DFT results

Q: What does optB88-vdW give for NiPd₂Sn₄ (P1) (remark: doubtful: it includes the strain energy of another functional's geometry)?
A: The mixing energy relative to Ni₃Sn₄ and Pd₃Sn₄ in the C2/m structure is 10.54 meV/atom.